Calculated properties

We ran DFT (r2SCAN) on a neutral Sn-on-Ga antisite (site 1 of 2) in ZnGa2SnN4 (space group I-4) (40-atom cell) and found that its mean outward shift of the defect site's first shell of neighbours is 0.109 Å and its largest shift of a host atom is 0.110 Å. When a neutral Ru vacancy in Y2RuCoSi2 (space group P-4m2) (24-atom cell) is calculated with DFT (PBEsol), the mean outward shift of the defect site's first shell of neighbours is -0.164 Å and the largest shift of a host atom is 0.184 Å. We ran DFT (r2SCAN) on a neutral tungsten vacancy (VW) (site 3 of 3) in Ta<sub>5</sub>NbW<sub>3</sub>Ru<sub>3</sub> intermetallic (space group #6) (supercell of 24 atoms) and found that its mean outward shift of the defect site's first shell of neighbours is -0.044 Å and its largest shift of a host atom is 0.046 Å. When a neutral S vacancy (site 4 of 4) in Bi5S7 (space group C2/m) (36-atom cell) is calculated with DFT (r2SCAN), the mean outward shift of the defect site's first shell of neighbours is -0.406 Å and the largest shift of a host atom is 1.708 Å. We ran DFT (r2SCAN) on a neutral Ni vacancy in TaRhNi4 (space group F-43m) (24-atom cell) and found that its mean outward shift of the defect site's first shell of neighbours is -0.092 Å and its largest shift of a host atom is 0.107 Å. We ran DFT (r2SCAN) on neutral antisite aluminum on the arsenic sublattice (AlAs) (site 4 of 6) in ordered AlAs<sub>0.75</sub>Sb<sub>0.25</sub> (space group #156) (supercell of 64 atoms) and found that its mean outward shift of the defect site's first shell of neighbours is 0.096 Å and its largest shift of a host atom is 0.117 Å. We ran DFT (PBEsol) on a neutral carbon vacancy (VC) (next to 4 Hf and 2 Zr) in ordered Hf<sub>0.2</sub>Zr<sub>0.8</sub>C (space group #139) (supercell of 50 atoms) and found that its mean outward shift of the defect site's first shell of neighbours is 0.090 Å and its largest shift of a host atom is 0.091 Å. We ran DFT (r2SCAN) on a neutral Nb vacancy (next to 4 Nb and 4 W) in Nb3WMo2 (space group Cmmm) (24-atom cell) and found that its mean outward shift of the defect site's first shell of neighbours is -0.053 Å and its largest shift of a host atom is 0.076 Å. When a neutral Zn vacancy (site 1 of 3) in Hg2Zn5Te7 (space group I-4m2) (28-atom cell) is calculated with DFT (r2SCAN), the mean outward shift of the defect site's first shell of neighbours is -0.144 Å and the largest shift of a host atom is 0.191 Å. We ran DFT (r2SCAN) on a neutral gold vacancy (VAu) (site 2 of 3) in Sr<sub>2</sub>Au<sub>4</sub>AlSn<sub>3</sub> intermetallic (space group #115) (supercell of 30 atoms) and found that its mean outward shift of the defect site's first shell of neighbours is -0.121 Å and its largest shift of a host atom is 0.123 Å. When a neutral rhodium vacancy (Vac<sub>Rh</sub>) (site 1 of 3) in V<sub>3</sub>Rh<sub>5</sub> intermetallic (space group #38) (supercell of 32 atoms) is calculated with DFT (r2SCAN), the mean outward shift of the defect site's first shell of neighbours is -0.032 Å and the largest shift of a host atom is 0.110 Å. When a neutral carbon vacancy (VC) (next to 2 Nb, 2 Ta and 2 Ti) in titanium niobium tantalum carbide TiNb<sub>2</sub>TaC<sub>4</sub> (space group #123) (supercell of 32 atoms) is calculated with DFT (r2SCAN), the mean outward shift of the defect site's first shell of neighbours is 0.120 Å and the largest shift of a host atom is 0.128 Å. When neutral antisite zinc on the magnesium sublattice (ZnMg) in magnesium zinc gallium oxide MgZnGa<sub>4</sub>O<sub>8</sub> (space group #160) (supercell of 56 atoms) is calculated with DFT (r2SCAN), the mean outward shift of the defect site's first shell of neighbours is 0.026 Å and the largest shift of a host atom is 0.028 Å. We ran DFT (r2SCAN) on a neutral gold vacancy (VAu) in AuAg<sub>4</sub>Ga intermetallic (space group #38) (supercell of 36 atoms) and found that its mean outward shift of the defect site's first shell of neighbours is -0.043 Å and its largest shift of a host atom is 0.059 Å. When a neutral gallium vacancy (VGa) (site 1 of 2) in InGa<sub>3</sub>As<sub>2</sub>Sb<sub>2</sub> (space group #25) (supercell of 32 atoms) is calculated with DFT (r2SCAN), the mean outward shift of the defect site's first shell of neighbours is -0.251 Å and the largest shift of a host atom is 0.522 Å. When a neutral sulfur vacancy (VS) (site 1 of 8) in tungsten molybdenum tin sulfide WMo<sub>2</sub>SnS<sub>8</sub> (space group #156) (supercell of 36 atoms) is calculated with rVV10 (remark: doubtful: the cells may differ in a second way, such as a distortion that only some of them made, so their differences needn't come from the stated change), the mean outward shift of the defect site's first shell of neighbours is -0.134 Å and the largest shift of a host atom is 1.872 Å. When a neutral Hg vacancy (site 2 of 3) in Hg3Zn2Se5 (space group Cm) (30-atom cell) is calculated with DFT (r2SCAN), the mean outward shift of the defect site's first shell of neighbours is -0.241 Å and the largest shift of a host atom is 0.282 Å. When neutral antisite bismuth on the gallium sublattice (BiGa) (5-fold site) in Sr<sub>2</sub>Pt<sub>4</sub>Ga<sub>3</sub>Bi intermetallic (space group #21) (supercell of 30 atoms) is calculated with DFT (r2SCAN), the mean outward shift of the defect site's first shell of neighbours is 0.251 Å and the largest shift of a host atom is 0.323 Å. When a neutral silver vacancy (VAg) (next to 9 Ag and 3 In) in Au<sub>3</sub>Ag<sub>5</sub>In<sub>4</sub> intermetallic (space group #156) (supercell of 48 atoms) is calculated with DFT (r2SCAN), the mean outward shift of the defect site's first shell of neighbours is -0.060 Å and the largest shift of a host atom is 0.150 Å. We ran DFT (r2SCAN) on neutral antisite tin on the bismuth sublattice (SnBi) in Sn<sub>2</sub>BiSbSe<sub>5</sub> (space group #8) (supercell of 36 atoms) and found that its mean outward shift of the defect site's first shell of neighbours is 0.028 Å and its largest shift of a host atom is 0.164 Å. We ran DFT (r2SCAN) on a neutral P-on-In antisite in InAl4P4Sb (space group R3m) (40-atom cell) and found that its mean outward shift of the defect site's first shell of neighbours is -0.087 Å and its largest shift of a host atom is 0.138 Å. We ran DFT (r2SCAN) on neutral antisite copper on the palladium sublattice (CuPd) in PtPdCu<sub>6</sub> intermetallic (space group #123) (supercell of 32 atoms) and found that its mean outward shift of the defect site's first shell of neighbours is -0.034 Å and its largest shift of a host atom is 0.035 Å. We ran DFT (r2SCAN) on a neutral phosphorus vacancy (VP) (site 2 of 3) in Al<sub>8</sub>P<sub>3</sub>As<sub>4</sub>Sb (space group #6) (supercell of 64 atoms) and found that its mean outward shift of the defect site's first shell of neighbours is -0.137 Å and its largest shift of a host atom is 0.874 Å. We ran DFT (r2SCAN) on neutral antisite silver on the palladium sublattice (AgPd) in L11 PdAg (space group #166) (supercell of 32 atoms) and found that its mean outward shift of the defect site's first shell of neighbours is 0.015 Å and its largest shift of a host atom is 0.015 Å.